DFT results

In$_{5}$GaP$_{5}$Sb (P3m1) by optB88-vdW (remark: doubtful: it includes the strain energy of another functional's geometry) -> energy of formation -0.18 eV per atom